Calculated properties

reaction Ni(cyclo[C(CHCH3)CHCHCHCH])* → Ni* + cyclo[C(CHCH3)CHCHCHCH]* on Ni/Si-terminated NiSi(111) by rev-vdW-DF2 (remark: the saddle has no imaginary mode on a rigid slab; the surface itself rearranges; the saddle is mainly another motion than the bond's breaking) → dTS(Ni-C), breaking bond 2.14 Å, net QTAIM charge on the adsorbate in the transition state -1.37 e, ΔZPE‡ (forward) -0.02 eV